DFT results

Formula; Symmetry; System; Theory; Remark; Result
Si dangling bond (Ge, O, Si back bonds) near the interface in HfO₂/SiO₂/Si₀.₇₅Ge₀.₂₅(001) strained to match Si; -; 0.6 Å into the Si0.75Ge0.25 from interface 1, the upper (001) face of Si0.75Ge0.25 against SiO2, total charge 0, reaction: Si-H + H2O → Si-OH + H2; HSE06 + transition-state theory with a kT/h prefactor; "one path at one site in one model; the products have a lower arrangement; not checked against measurements"; "log10 of the ZPE-corrected reverse rate constant in s⁻¹ at 125 °C -8.0; log10 of the ZPE-corrected reverse rate constant in s⁻¹ at 400 °C 0.8"
Ce-doped polar orthorhombic Hf₀.₅Zr₀.₅O₂ (Pca2₁) with Ce on 6.25% of cation sites; -; clamped to the polar phase's (001) plane at 0% biaxial strain, in its own lowest orientation, one quasi-random Hf15Zr15Ce2O64 cell; r2SCAN+rVV10; not checked against measurements; energy relative to the polar o-phase (Pca2_1) film 0.0 meV per formula unit
Rh(EtCp)(cod) adsorbed on Rh(111); -; cod: 1,5-cyclooctadiene; detailed balance with unit sticking on rev-vdW-DF2; this method missed its lab check on binding energies; "desorption rate constant at 200 °C, log10(k/s⁻¹) 1.2; desorption rate constant at 300 °C, log10(k/s⁻¹) 4.0; desorption rate constant at 400 °C, log10(k/s⁻¹) 6.0"
WSi2; I4/mmm; Pt on Si's site; DFT-r2SCAN; -; "Bader charge on Pt -1.36 e; magnetic moment on the Pt atom 0.0 Bohr magnetons; relaxation volume ΔV_rel 6.5 Å3; shortest platinum-silicon distance 2.50 Å; shortest platinum-tungsten distance 2.69 Å"
the (11-26)[1-100] symmetric tilt grain boundary in hcp Re; -; -; RPBE; the same calculation in r2SCAN missed its lab check; excess energy of the grain boundary per unit area 1.519 J/m2
polar orthorhombic (Pca21) Hf0.5Zr0.5O2 with Ga on 6.25% of the cation sites and compensating vacancies on 1.56% of the O sites; -; (001) film at +2% biaxial strain, one quasi-random Hf15Zr15Ga2O63 cell; r2SCAN+rVV10; -; "Z*(Ga), mean 3.45 e; Z*(Hf), mean 5.21 e; Z*(Zr), mean 5.28 e; Z*(O), mean -2.61 e"
pristine bixbyite Y₂O₃(111) surface; -; ligand transfer O* + Hacac → O-H* + acac*, which hands acac to a top Y atom (originally bonded to 5 O), 1.94 nm² cell; rev-vdW-DF2//r2SCAN+rVV10; "not checked against measurements; a lower path may exist"; "activation energy from the adsorbed state 0.16 eV; energy of the transition state relative to the isolated reactants -1.24 eV; reverse barrier 0.97 eV"
amorphous In-Ga-Zn oxide (In:Ga:Zn = 1:3:2); -; "O vacancy (charge +1; the missing O was bonded to 1 In and 2 Ga; nearest metals In at 2.1 Å, Ga at 2.1 Å, Ga at 2.8 Å, Ga at 3.2 Å and Ga at 3.3 Å)"; DFT-HSE06; "not checked against measurements; a learned potential made the glass; it may ionize in a larger cell"; ΔE vs. the mean of the q+1 and q−1 charge states (state q never stable if ΔE > 0) 0.18 eV
gas-phase ion-pair formation e⁻ + GeCl2(NMe3) → GeCl2⁻ + NMe3⁺ + e⁻; -; -; ωB97M-V//ωB97X-D3(BJ); not checked against measurements; minimum energy thermochemically required for the reaction at 0 K 7.45 eV
OCHNCHC(O)O(ads) → OCHNCHCO(ads) + O(ads) on the Cu(111) surface; -; -; rev-vdW-DF2; not checked against measurements; ΔE_rxn (species adsorbed separately) 0.71 eV
gaseous [ZnH(SMe)]2; -; -; PBE0-D3(BJ); -; "R(Zn-H), central atom-ligand 1.534 Å; R(Zn-S), central atom-ligand 2.339 Å; partial charge on the central Zn from IAO population analysis 1.15 e; QTAIM atomic charge q(Zn) at the central atom 0.81 e; spacing between the two central atoms 3.009 Å"
hydrogenated amorphous carbon (a-C:H, 36 at.% H, C₉₆H₅₄ cell); -; one CH4 molecule, at one cell's bottleneck, in a ring of 17 C atoms, centred 1.57 Å from the nearest atom of the undisturbed glass, closest contact H to H 1.51 Å, at the transition state; r2SCAN+rVV10; "the glass is a bond-switching model; a lower path may be missing"; "7th largest harmonic wavenumber of the guest species with the host immobilized 1350 cm-1; 8th largest harmonic wavenumber of the guest species with the host immobilized 1340 cm-1; 9th largest harmonic wavenumber of the guest species with the host immobilized 1320 cm-1; 10th largest harmonic wavenumber of the guest species with the host immobilized 710 cm-1; 11th largest harmonic wavenumber of the guest species with the host immobilized 470 cm-1; 12th largest harmonic wavenumber of the guest species with the host immobilized 470 cm-1"